{"compound": "α-cristobalite SiO2(101) surface with 4.9 single silanol groups per nm²", "system": "O atom (in C8H24N4O3Ta; bonded to 2 O) of the adsorbed product of the step O-Ta(NMe2)4* + O3 → O-Ta(NMe2)3(NMeCH2-OOOH)* (earlier: Ta(NMe2)5 binds at O-H and loses NMe2 as HNMe2), θ = 0.61 nm⁻²", "method": "HSE06 ΔSCF on r2SCAN+rVV10 geometries", "remark": "its lab check passed, but had no case like this; the product may have lower forms; less sure, as electrons probably drifted into a level that the hole pulls down", "O 1s core ionization energy (relative to the vacuum level of the surface with no adsorbate, calibrated using one experimental peak) [eV]": 540.20, "ΔBE(O 1s) vs. the substrate peak [eV]": 2.25}